According to PBE+D3(BJ), monoclinic ordered W₀.₅Mo₀.₅Se₁.₇₅Te₀.₂₅ (space group Pm, no. 6) has a formation energy of -0.5 eV/atom.